First-principles data

Task: estimate the HSE06 result for Cr substituting for Zn (Cr_{Zn}) in B4 ZnO (charge +1, spin 3/2, about Cs symmetry, nucleus: Zn with 4 O at 1.95 to 2.03 Å, 3.29 Å from the atom with the most spin, mean of 2 alike).
Answer: eQV_zz/h (⁶⁷Zn) 10.8 MHz, quadrupolar asymmetry parameter ηQ 0.21, local spin population from Voronoi analysis 0.004 electrons, s-projected spin magnetization within the atom's PAW sphere 0.002 electrons, integrated p spin density inside the atomic PAW sphere 0.002 electrons and d-orbital spin population in the atom's PAW sphere 0.001 electrons